Calculated properties

Within rev-vdW-DF2, the surface reaction CH3CH2CH2CH2_ads → CH3CH2CHCH2_ads + H_ads on single-crystal Ir(100) (remark: this method missed its lab check) is found to have an activation barrier from the adsorbed reactant of 0.23 eV.
Within optB88-vdW//rev-vdW-DF2, the reaction O2* → 2 O* on Ru(10-15) precovered with 1.2 dmbd per nm² (1.69 nm² cell, dmbd: 2,3-dimethylbutadiene) (remark: the same calculation in rev-vdW-DF2 missed its lab check on clean surfaces' barriers; an adsorbed state may be short-lived; it may split as it lands) is found to have an activation barrier from the adsorbed reactant of 0.00 eV.
the reaction O2* → 2 O* on Rh(111) precovered with 1.9 MeCp per nm² (1.57 nm² cell) was studied in RPBE//rev-vdW-DF2, where its activation barrier from the adsorbed reactant equals 0.09 eV and its reverse activation barrier from the separately adsorbed products equals 2.64 eV.
the reaction SiH3CH3* → SiH2CH3* + H* on Si-terminated CoSi2(111) precovered with 3.6 CO per nm² (1.12 nm² cell) was studied in optB88-vdW//rev-vdW-DF2 (remark: the same calculation in rev-vdW-DF2 missed its lab check on clean surfaces' barriers), where its activation barrier from the adsorbed reactant equals 0.69 eV, its reverse activation barrier from the separately adsorbed products equals 1.02 eV and its energy of the transition state less that on the clean surface, both relative to the gas equals 0.08 eV.
*RuH(PF3)4 → *Ru(PF3)4 + *H on the Al/Ru-terminated RuAl(110) facet was studied in r²SCAN+rVV10//rev-vdW-DF2 (remark: the same calculation in rev-vdW-DF2 missed its lab check; the barrier may be too low, as DFT didn't follow the whole path; the slab's lower magnetic state isn't used), where its activation barrier from the adsorbed reactant equals 0.24 eV.
the reaction Cu(hfac)* → Cu(CF3C(O)CC(CF3)O)* + H* on Al/Cu-terminated η2-CuAl(001) (axes b < c < a) (hfac: hexafluoroacetylacetonate) was studied in r²SCAN+rVV10//rev-vdW-DF2 (remark: the same calculation in rev-vdW-DF2 missed its lab check; the barrier may be too low, as DFT didn't follow the whole path; a much lower path may exist), where its activation barrier from the adsorbed reactant equals 1.88 eV.
the MoBr3–Br bond-breaking step MoBr4* → MoBr3* + Br* on Si-terminated t-MoSi2(112) with 4.0 N(CH3)2 nm⁻² preadsorbed (1.24 nm² cell) was studied in RPBE//rev-vdW-DF2 (remark: an adsorbed state may be short-lived; the surface itself rearranges; the layer rearranges into a higher form than its reference, and a lower one may exist; the path may rise further; only an estimate, as no saddle converged; the reactant is unbound in this method, so this means little), where its activation barrier from the adsorbed reactant equals 3.66 eV.
Within optB88-vdW//rev-vdW-DF2, the reaction Cu(hfac)* → Cu* + hfac* on Al/Cu-terminated θ-CuAl2(101) (hfac: hexafluoroacetylacetonate) (remark: the same calculation in rev-vdW-DF2 missed its lab check; the saddle has no imaginary mode on a rigid slab; the surface itself rearranges; the barrier may be far too high, as the path may not begin at the reactant's lowest pose) is found to have an activation barrier from the adsorbed reactant of 0.47 eV.
Within rev-vdW-DF2, the reaction SiH3N(C(CH3)(NCH(CH3)2))(CH(CH3)2)* → iPr-amd* + SiH3* on Ni/Si-terminated NiSi(010) (axes b < a < c) (iPr-amd: N,N'-diisopropylacetamidinate) (remark: this method missed its lab check; a lower, chelated state may have been missed; the surface itself rearranges; the barrier may be too low, as DFT didn't follow the whole path) is found to have an activation barrier from the adsorbed reactant of 0.94 eV.
Within optB88-vdW//rev-vdW-DF2, *Mo(C6H6)(CO)3 → *Mo(C6H6)(CO)2 + *CO on Mo(110) (CO precoverage 9.1 nm⁻²) (1.75 nm² cell) (remark: the same calculation in rev-vdW-DF2 missed its lab check on clean surfaces' barriers; the barrier may be too high, as the path starts above the reactants' lowest state) is found to have an activation barrier from the adsorbed reactant of 1.93 eV and an energy of the transition state less that on the clean surface, both relative to the gas of 1.83 eV.
the reaction Hf(cyclo[CCHCHCHCH])CpCl* → HfCpCl* + cyclo[CCHCHCHCH]* on Hf/N-terminated HfN(100) was studied in rev-vdW-DF2 (remark: this method missed its lab check), where its activation barrier from the adsorbed reactant equals 1.29 eV.
the reaction TiCpCl3* → TiCl3* + (Cp)* on Si-terminated C54-TiSi2(111) precovered with 3.7 N(CH3)2 per nm² (1.36 nm² cell) was studied in RPBE//rev-vdW-DF2 (remark: the surface itself rearranges; the layer rearranges into a higher form than its reference, and a lower one may exist; a lower path may have been missed; only an estimate, as no saddle converged; the reactant is unbound in this method, so this means little), where its activation barrier from the adsorbed reactant equals 4.14 eV.
the reaction Si3H8* → SiH3SiHSiH3* + H* on Co/Si-terminated CoSi(100) precovered with 8.5 Cl per nm² (1.17 nm² cell) was studied in rev-vdW-DF2 (remark: this method missed its lab check on clean surfaces' barriers; the surface itself rearranges; it may split as it lands; the layer rearranges into a higher form than its reference, and a lower one may exist; the barrier may be too low, as DFT didn't follow the whole path), where its activation barrier from the adsorbed reactant equals 1.36 eV.
the reaction Si3H8* → SiH3SiH2* + SiH3* on Ru/Si-terminated CsCl-type RuSi(110) precovered with 14.4 Si per nm² (0.97 nm² cell) was studied in r²SCAN+rVV10//rev-vdW-DF2 (remark: the same calculation in rev-vdW-DF2 missed its lab check on clean surfaces' barriers), where its activation barrier from the adsorbed reactant equals 1.13 eV and its energy of the transition state relative to the gas-phase reactant equals 0.61 eV.
the elementary step CH3N(CH3)CH2CH2NCH3* + * → CH3N(CH3)CH2CHNCH3* + H* on Ni2Al3(10-11) with Al termination was studied in rev-vdW-DF2 (remark: this method missed its lab check), where its activation barrier from the adsorbed reactant equals 1.39 eV.